First-principles data

| Formula | Space group | System | measured | Theory | Remark | Result |
|---|---|---|---|---|---|---|
| BGa₇In₂N₁₀ | No. 1 | - | - | r2SCAN | - | electron effective mass 0.16 m_e |
| KYRuH6 | F-43m | neutral H interstitial, 36-atom cell | - | HSE06 | - | calculated widest gap near the Fermi level 3.068 eV; calculated gap between filled and empty levels 0.000 eV |
| Mn5Fe2Ni3 | P4/mmm | - | - | AM05 | - | calculated band gap 0.00 eV |
| AlAsB₅P₅ | No. 6 | neutral P vacancy (site 3 of 5), 24-atom cell | - | PBEsol | doubtful: the cell, or its vacuum, may be too small for this result | density of states within about 0.4 eV of the Fermi level 0.126 states/eV per atom |
| TaRhCu2 | I-4m2 | neutral Rh-on-Ta antisite, 36-atom cell, from the pure elements | - | r²SCAN+SOC | doubtful: it includes the strain energy of another functional's geometry | formation energy 0.46 eV |
| AuCu₄In | No. 216 | neutral antisite Au on the In sublattice, 24-atom cell | - | LAK | - | density of states within about 0.4 eV of the Fermi level 0.315 states/eV per atom |
| Ba2Ag | I4/mmm | (110) surface, 11.5 Å film | - | N12 | doubtful: it includes the strain energy of another functional's geometry | surface energy 0.39 J/m2 |
| stannite-type copper zinc germanium sulfide | - | Bi-for-Ge substitution, 1 in 4 | undoped Cu2ZnGeS4 (stannite, I-42m): band gap 2.25 eV (300 K, direct) | HSE06 | - | calculated widest gap near the Fermi level 0.936 eV; calculated gap between filled and empty levels 0.000 eV |
| IrSc₂ | No. 227 | Ru-for-Ir substitution, 1 in 8 | - | r2SCAN | - | density of states within about 0.4 eV of the Fermi level 0.779 states/eV per atom |
| W2MoS4Se2 | P-6m2 | Bi substituting for Mo, 1 in 4 | - | r²SCAN+rVV10 | - | substitution energy 6.47 eV |
| BaClN₃ | No. 11 | C-for-N substitution (3-fold site), 1 in 18 | - | HSE06 | - | substitution energy 2.60 eV |
| RuTa₅W₄ | No. 123 | - | - | r2SCAN | - | lattice constant a 3.208 Å; lattice constant c 16.11 Å; density 17.43 g/cm³; mean distance to the nearest neighbour 2.779 Å; mean distance from Ru to its 8 nearest neighbours 2.774 Å |
| lacunar spinel GaS₈Ti₄ | - | - | - | r2SCAN | - | calculated band gap 0.00 eV |
| CrPS₃Te | No. 12 | - | - | rVV10 | - | bulk modulus 29 GPa |
| Lu₅Sn₃ | No. 193 | Ti-for-Lu substitution (8-fold site), 5% Ti | - | PBEsol | - | density of states within about 0.4 eV of the Fermi level 0.610 states/eV per atom; spin polarisation near the Fermi level 4.02 %; net spin moment of the cell 1.169 μB |
| Sb₃Sc₄Te | No. 65 | Hf-for-Sc substitution (next to 5 Sb and 1 Te), 1 in 16 | - | r2SCAN | - | density of states within about 0.4 eV of the Fermi level 0.382 states/eV per atom |